{"formula": "PdRu", "sg": "C2/m", "xc": "DFT (PBEsol)", "density of states within about 0.4 eV of the Fermi level [states/eV per atom]": 1.335, "Drude plasma energy (mean over directions) [eV]": 5.602, "resistivity times mean free path, ρλ (mean over directions) [10⁻¹⁶ Ω m²]": 6.060, "energy of mixing from Ru and Pd in the P63/mmc structure [meV/atom]": 200.3}
{"formula": "Ru3Cu3Al2", "sg": "R-3m", "xc": "DFT (PBE)", "density of states within about 0.4 eV of the Fermi level [states/eV per atom]": 0.685}
{"formula": "Ti12In2GaSn", "sg": "P-6m2", "xc": "PW91", "density of states within about 0.4 eV of the Fermi level [states/eV per atom]": 1.133}
{"formula": "NbSiAs", "sg": "P4/nmm", "xc": "DFT (r2SCAN)", "density of states within about 0.4 eV of the Fermi level [states/eV per atom]": 0.220}
{"formula": "pyrite-type palladium diselenide", "xc": "TPSS", "density of states within about 0.4 eV of the Fermi level [states/eV per atom]": 0.582}
{"formula": "Pt3Te5Se", "sg": "R3", "case": "neutral platinum-on-tellurium antisite defect (Pt_{Te}) (site 1 of 3), 36-atom cell", "xc": "DFT (PBE)", "remark": "doubtful", "density of states within about 0.4 eV of the Fermi level [states/eV per atom]": 0.363}
{"formula": "TaWMoN3", "sg": "P3m1", "xc": "DFT (PBE)", "density of states within about 0.4 eV of the Fermi level [states/eV per atom]": 0.491}
{"formula": "Fe2AsI", "case": "Te substituting for As in a sheet, 25% Te", "xc": "DFT-LDA", "density of states within about 0.4 eV of the Fermi level [states/eV per atom]": 0.572, "spin polarisation near the Fermi level [%]": -0.58, "net spin moment of the cell [μB]": 21.17, "largest spin moment on one atom [μB]": 2.602}
{"formula": "NbMoCN", "sg": "P3m1", "case": "tungsten atom occupying a niobium lattice site (W_{Nb}), 1 in 9", "xc": "DFT (r2SCAN)", "density of states within about 0.4 eV of the Fermi level [states/eV per atom]": 0.291}
{"formula": "PdNi2", "sg": "P-3m1", "case": "neutral oxygen in an interstitial position (O_{i}), 27-atom cell", "xc": "DFT (PBE)", "density of states within about 0.4 eV of the Fermi level [states/eV per atom]": 1.448, "spin polarisation near the Fermi level [%]": -57.89, "largest spin moment on one atom [μB]": 0.766}
{"formula": "Pt4S2Se3Te3", "sg": "P3m1", "case": "Sb substituting for Te (site 2 of 3), 1 in 9", "xc": "r²SCAN+rVV10", "density of states within about 0.4 eV of the Fermi level [states/eV per atom]": 0.264}
{"formula": "RuNbO4", "sg": "Cmmm", "case": "fluorine atom occupying an oxygen lattice site (F_{O}) (next to 2 Nb and 1 Ru), 1 in 16", "xc": "DFT (PBEsol)", "density of states within about 0.4 eV of the Fermi level [states/eV per atom]": 0.567}
{"formula": "dinickel silicide", "sg": "Fm-3m", "case": "neutral silicon interstitial (Si_{i}), 24-atom cell", "xc": "RPBE", "density of states within about 0.4 eV of the Fermi level [states/eV per atom]": 0.597}
{"formula": "Hf3Zr2N5", "sg": "C2/m", "xc": "r²SCAN+SOC", "density of states within about 0.4 eV of the Fermi level [states/eV per atom]": 0.304}
{"formula": "filled skutterudite LaFe4P12", "case": "arsenic atom occupying a phosphorus lattice site (As_{P}), 1 in 24", "xc": "DFT (r2SCAN)", "remark": "doubtful", "density of states within about 0.4 eV of the Fermi level [states/eV per atom]": 0.300}
{"formula": "Li2AgGe", "sg": "R-3m", "xc": "DFT (r2SCAN)", "density of states within about 0.4 eV of the Fermi level [states/eV per atom]": 0.161}
{"formula": "SnGeSe4", "sg": "P2/m", "case": "neutral germanium-on-tin antisite defect (Ge_{Sn}), under +1.5% of biaxial strain in the (100) plane ({0001} on the underlying hexagonal axes), 24-atom cell", "xc": "DFT-LDA", "density of states within about 0.4 eV of the Fermi level [states/eV per atom]": 0.337}
{"formula": "IrPt2Cu3", "sg": "P3m1", "case": "gallium atom occupying a platinum lattice site (Ga_{Pt}) (next to 6 Cu and 6 Pt), 25% Ga", "xc": "DFT-LDA", "density of states within about 0.4 eV of the Fermi level [states/eV per atom]": 0.775, "largest spin moment on one atom [μB]": 0.000}
{"formula": "NbMoS2Se2", "sg": "P-6m2", "case": "neutral Mo vacancy, 24-atom cell", "xc": "GFN1-xTB (tight binding)", "density of states within about 0.4 eV of the Fermi level [states/eV per atom]": 0.828}
{"formula": "Hf2TeSe3", "sg": "P3m1", "xc": "DFT (PBE)", "density of states within about 0.4 eV of the Fermi level [states/eV per atom]": 0.172}
{"formula": "NbW2Mo3C6", "sg": "P3m1", "case": "boron atom occupying a carbon lattice site (B_{C}) (site 2 of 6), 16.7% B", "xc": "DFT-LDA", "density of states within about 0.4 eV of the Fermi level [states/eV per atom]": 0.373}
{"formula": "Hf2TiCN2", "sg": "I4/mmm", "xc": "DFT (r2SCAN)", "density of states within about 0.4 eV of the Fermi level [states/eV per atom]": 0.251}
{"formula": "L12 AlFe3", "case": "neutral iron-on-aluminum antisite defect (Fe_{Al}), 32-atom cell", "xc": "DFT-LDA", "density of states within about 0.4 eV of the Fermi level [states/eV per atom]": 0.765, "spin polarisation near the Fermi level [%]": -43.08, "net spin moment of the cell [μB]": 58.77, "largest spin moment on one atom [μB]": 2.683}
{"formula": "Sr2Y2CP2", "sg": "P-6m2", "case": "neutral yttrium vacancy (V_{Y}) (3-fold site), 28-atom cell", "xc": "DFT-LDA", "density of states within about 0.4 eV of the Fermi level [states/eV per atom]": 0.417}